Calculated properties

TbInSiO₅ (space group P2₁/c, No. 14) by r2SCAN => mean atomic volume 12.1 Å^3/atom
zinc gold gallium selenide ZnAu₃GaSe₄ (space group P1, No. 1) by r2SCAN+rVV10 => total magnetic moment per atom 0.00 Bohr magnetons per atom
strontium manganese oxide Sr₂MnO₃ (space group Pmn2₁, No. 31) by r2SCAN => total magnetic moment per atom 0.00 Bohr magnetons per atom
chromium ruthenium telluride CrRuTe₃ (space group C2/m, No. 12) by r2SCAN+rVV10 => ρ_calc 7.69 g/cc, energy relative to competing phases 125 meV/atom, cohesive energy E_c 3.88 eV per atom, density of states at the Fermi level 0.31 per eV per atom
CsCl-type MnNi by r2SCAN => modulus of elasticity in shear 68 GPa, Young's modulus (Y) 177 GPa
Ge3C3Sb2 (space group P3m1) by r2SCAN+rVV10 => E_f 0.08 eV per atom
ZrMoO5 (space group P212121) by r2SCAN+rVV10 => mean atomic volume 13.0 Å^3/atom
Na₃SiB₃O₈ (space group P4̄, No. 81) by r2SCAN => E_f -2.48 eV per atom
CdGa6GeAs8 (space group F-43m) by r2SCAN => K_0 67 GPa
PdTaBO₆ (space group P2₁/c, No. 14) by r2SCAN => ρ_calc 6.72 g/cc, energy relative to competing phases 99 meV/atom, cohesive energy E_c 5.93 eV per atom
potassium barium telluride K₂BaTe₂ (space group P3̄m1, No. 164) by r2SCAN+rVV10 => mean atomic volume 43.0 Å^3/atom
calcium yttrium antimonide Ca₃Y₂Sb₄ (space group P2₁/c, No. 14) by r2SCAN => calculated band-gap energy 0.26 eV
Cu2TiO5 (space group C2/c) by r2SCAN => site magnetic moment (max.) 0.91 μ_B, volume magnetization μ_0M 0.00 T, energy of the lowest non-ferromagnetic order relative to the ferromagnetic state -32 meV per magnetic atom
copper nickel tungsten sulfide Cu₂NiWS₆ (space group P2₁, No. 4) by r2SCAN+rVV10 => ρ_calc 4.67 g/cc, energy relative to competing phases 151 meV/atom, cohesive energy E_c 4.38 eV per atom, density of states at the Fermi level 0.26 per eV per atom
MgAl2TeSe3 (space group R3m) by r2SCAN+rVV10 => E_f -1.02 eV per atom
Bi₄O₅S (space group Aea2, No. 41) by r2SCAN+rVV10 => ρ_calc 8.65 g/cc, energy relative to competing phases 36 meV/atom, cohesive energy E_c 3.94 eV per atom
K₇Ti₇SbTe₁₃ (space group P1, No. 1) by r2SCAN (remark: the magnetic order is undecided) => site magnetic moment (max.) 0.95 μ_B, volume magnetization μ_0M 0.08 T
Al₂CO (space group I4̄2d, No. 122) by r2SCAN => mean atomic volume 11.2 Å^3/atom
bismuth nickel oxide BiNiO₃ (space group R3, No. 146) by r2SCAN+U => E_f -1.18 eV per atom
zirconium nickel aluminum silicide Zr₉Ni₉Al₂Si₇ (space group P6̄m2, No. 187) by r2SCAN (remark: the magnetic order is undecided) => total magnetic moment per atom 0.00 Bohr magnetons per atom
sodium aluminum silicide Na₄Al₄Si₁₉ (space group R3c, No. 161), NM calculation by LAK => ρ_calc 2.12 g/cc
copper cadmium aluminum telluride CuCdAlTe₃ (space group Cm, No. 8) by HSE06+D3 => calculated band-gap energy 1.65 eV
calcium aluminum carbide CaAlC₂ (space group P1, No. 1) by r2SCAN+rVV10 => E_f -0.26 eV per atom
Cr2Os2O11 (space group R-3m) by r2SCAN+U+rVV10 => K_0 55 GPa
ThMnAl intermetallic (space group Imma, No. 74), (110) surface by r2SCAN => surface energy σ 1.49 J/m²
VAs (space group Cmcm) by r2SCAN => total magnetic moment per atom 0.00 Bohr magnetons per atom
manganese ruthenium gallium antimonide Mn₃RuGaSb₅ (space group P3m1, No. 156) by r2SCAN+rVV10 (remark: the magnetic order is undecided) => total magnetic moment per atom 1.11 Bohr magnetons per atom
platinum gallium boride Pt₂GaB₂ (space group P3̄m1, No. 164) by r2SCAN => ρ_calc 12.61 g/cc, energy relative to competing phases 174 meV/atom, cohesive energy E_c 5.52 eV per atom, density of states at the Fermi level 0.12 per eV per atom
MgMn2MoO6 (space group Pna21) by r2SCAN+U => site magnetic moment (max.) 4.12 μ_B, volume magnetization μ_0M 0.00 T, energy of the lowest non-ferromagnetic order relative to the ferromagnetic state -18.6 meV per magnetic atom
cadmium nickel chromium sulfide Cd₃NiCr₈S₁₆ (space group Cc, No. 9), (111) surface by r2SCAN (remark: may be polar) => surface energy σ 0.99 J/m²
ZrMnFe (space group Cmcm) by r2SCAN => total magnetic moment per atom 0.00 Bohr magnetons per atom
CsCl-type VRu, double counting: fixed, bands: r2scan, kelvin: 600 by r2SCAN+DMFT at 600 K with a fixed double counting, paramagnetic => E_g (DMFT, paramagnetic) 0.0 eV, DMFT mass enhancement 1.30, DMFT Sommerfeld coefficient C_el/T per formula unit 9.5 mJ/(mol K²), DMFT long-time local moment along one axis in the paramagnetic state, maximum over sites 0.40 μ_B, largest instantaneous local magnetic moment along one axis from DMFT 1.86 μ_B [expt.: VRu (CsCl type, Pm-3m): band gap 0 eV (a metal, no gap)]